Computed values

Q: What does DFT (LDA) give for Cd substituting for In in Ti2InN (P63/mmc) (1 in 8) (remark: doubtful: it includes the strain energy of another functional's geometry)?
A: The substitution energy E$_{sub}$ is 0.21 eV.

Task: estimate the hybrid DFT (HSE06) result for a neutral Rh-on-Y antisite in YRh2Sn (P63/mmc) (32-atom cell, from the pure elements) (remark: doubtful: it includes the strain energy of another functional's geometry).
Answer: ΔE$_f$ 3.17 eV

Task: estimate the r2SCAN+rVV10 result for a Cr$_\text{Ca}$ center (11-fold site) in Ca$_3$SiO (No. 74) (1 of 18 replaced).
Answer: total magnetization of the cell 4.031 μB and max. atomic spin moment m$_s$ 3.390 μB

Q: What does hybrid DFT (HSE06) give for Sc substituting for Hf (3-fold site) in Hf5Co2Sb (Fmmm) (1 in 20) (remark: doubtful: it includes the strain energy of another functional's geometry)?
A: The substitution energy E$_{sub}$ is -0.13 eV.

Q: What does r2SCAN+SOC give for the (11-20) surface of Hf3TiP4 (P3m1) (9.0 Å film) (remark: doubtful: it includes the strain energy of another functional's geometry)?
A: The specific surface energy is 1.82 J m-2.

Q: What does hybrid DFT (HSE06) give for Cs$_2$LiMnH$_6$ (No. 147) (remark: doubtful)?
A: The calculated widest DOS gap near the Fermi level E$_F$ is 2.812 eV.

Q: What does r2SCAN+rVV10 give for YCuSb$_2$ (No. 129)?
A: The density of electronic states g(E) within roughly 0.2 eV on either side of the Fermi level is 0.293 states/eV per atom.

Q: What does DFT (r2SCAN) give for the (11$\bar{2}$0) facet of Ba$_2$NiP (No. 160) (4.1 Å thick film) (remark: doubtful: it includes the strain energy of another functional's geometry)?
A: The specific surface energy is 0.49 J m-2.

Q: What does hybrid DFT (HSE06) give for the (001) facet of monoclinic RhBi$_2$ (9.3 Å thick film) (remark: doubtful: it includes the strain energy of another functional's geometry)?
A: The specific surface energy is 0.78 J m-2.

Task: estimate the DFT-PBEsol result for Sc$_2$Te (No. 129).
Answer: volume 24.5 Å³ per atom

Task: estimate the optB88-vdW result for HfOsAs (No. 189) (remark: doubtful: it includes the strain energy of another functional's geometry).
Answer: ΔE$_f$ -0.46 eV/atom

Q: What does PET-OMAD-S (machine-learned potential) give for RbCdBiCl$_6$ (No. 149)?
A: The elastic stiffness constant C$_{44}$ is 5.74 GPa, the frequency of the highest optical mode at Γ in the computed cell is 243.3 cm-1, the VRH Poisson's ratio is 0.342, the polycrystalline longitudinal elastic wave velocity v$_l$ is 2.367 km s⁻¹, the polycrystalline transverse sound velocity is 1.161 km s⁻¹ and the Debye temperature derived from elastic moduli is 121.1 K.